Simulation summary

Task: estimate the r²SCAN+rVV10 result for neutral V_S (site 1 of 4) in KCr5S8 (No. 12) (28-atom cell) (remark: not the ground state).
Answer: net spin magnetization integrated over the cell 32 μ_B and largest local magnetic moment (spin contribution) 3.233 μ_B

Task: estimate the DFT-PBEsol result for neutral V_Ca in CaFeOSe (No. 62) (32-atom cell) (remark: doubtful).
Answer: net spin magnetization integrated over the cell 0.255 μ_B and largest local magnetic moment (spin contribution) 3.018 μ_B

Q: What does DFT (r2SCAN) give for Ca_Gd in Gd2Ti2O7 (No. 227) (1 in 8)?
A: The net spin magnetization integrated over the cell is 48 μ_B and the largest local magnetic moment (spin contribution) is 6.820 μ_B.

Task: estimate the DFT-PBEsol result for La substituting for Ta in wolframite InTaO4 (P2/c) (1 in 4).
Answer: net spin magnetization integrated over the cell 2 μ_B and largest local magnetic moment (spin contribution) 0.307 μ_B

Q: What does SOGGA give for Ta_U in Ba2UMnO6 (No. 225) (1 in 4)?
A: The net spin magnetization integrated over the cell is 19 μ_B and the largest local magnetic moment (spin contribution) is 4.078 μ_B.

Q: What does BLYP give for Au substituting for Mg (site 2 of 2) in β-MgMoO4 (C2/m) (1 in 4)?
A: The net spin magnetization integrated over the cell is 1 μ_B and the largest local magnetic moment (spin contribution) is 0.450 μ_B.

Task: estimate the DFT (r2SCAN) result for Si substituting for O (site 1 of 2) in CaNi4O8 (R-3m) (1 in 16) (remark: doubtful: the moment doesn't fit the electron count, so bands are partly filled on this k-mesh).
Answer: net spin magnetization integrated over the cell 8.424 μ_B and largest local magnetic moment (spin contribution) 1.542 μ_B

Task: estimate the r²SCAN+D4 result for a B-for-Zn substitution in orthorhombic ZnSiN$_{2}$ (Pna2$_{1}$, #33) (1 in 8).
Answer: net spin magnetization integrated over the cell 1 μ_B and largest local magnetic moment (spin contribution) 0.088 μ_B

Q: What does r²SCAN+D3(BJ)-ATM give for neutral V_La in a sheet of LaTlI (24-atom cell) (remark: doubtful)?
A: The net spin magnetization integrated over the cell is 1 μ_B and the largest local magnetic moment (spin contribution) is 0.121 μ_B.

Q: What does DFT-PBEsol give for Ir_Si in chalcopyrite ZnSiAs2 (1 in 8) (remark: doubtful: the moment doesn't fit the electron count, so bands are partly filled on this k-mesh)?
A: The net spin magnetization integrated over the cell is 0.774 μ_B and the largest local magnetic moment (spin contribution) is 0.214 μ_B.

Q: What does DFT-PBEsol give for Rb_Ba (8-fold site) in Ba4IrO6 (No. 167) (1 in 16)?
A: The net spin magnetization integrated over the cell is 4.996 μ_B and the largest local magnetic moment (spin contribution) is 0.587 μ_B.

Q: What does PBEsol+D3(BJ) give for neutral V_In (site 2 of 2) in In2GaAl3P6 (No. 156) (36-atom cell) (remark: doubtful)?
A: The net spin magnetization integrated over the cell is 1.003 μ_B.

Q: What does r²SCAN+D3(BJ) give for B_Ge in orthorhombic MgGeN2 (1 in 8)?
A: The net spin magnetization integrated over the cell is 1 μ_B and the largest local magnetic moment (spin contribution) is 0.326 μ_B.

Q: What does BEEF-vdW give for a neutral H interstitial in U2PdS4 (Fdd2) (28-atom cell) (remark: doubtful: the moment doesn't fit the electron count, so bands are partly filled on this k-mesh)?
A: The net spin magnetization integrated over the cell is 15.96 μ_B and the largest local magnetic moment (spin contribution) is 2.103 μ_B.

Q: What does DFT (r2SCAN) give for Br_Te in stannite-type Cu2ZnSiTe4 (1 in 16)?
A: The net spin magnetization integrated over the cell is 1 μ_B and the largest local magnetic moment (spin contribution) is 0.304 μ_B.

Q: What does vdW-DF2 give for Ga substituting for Zn (site 2 of 4) in Zn4S3Se (Pmc21) (1 in 16) (remark: doubtful: the moment doesn't fit the electron count, so bands are partly filled on this k-mesh)?
A: The net spin magnetization integrated over the cell is 0.574 μ_B and the largest local magnetic moment (spin contribution) is 0.153 μ_B.